First-principles data

Within r²SCAN, BaSrCu2Si2 in P-3m1 (wavelength: 633, thickness: 10) is found to have a reflectance difference between polarizations at 633 nm of 31 points.
Rb2AuTl in Fm-3m (wavelength: 633, thickness: 10) was studied in PBEsol, where its reflectance difference between polarizations at 633 nm equals 0 points.
Within PBEsol, LiIrO3 in R3c (wavelength: 633, thickness: 200) is found to have a reflectance difference between polarizations at 633 nm of 12 points.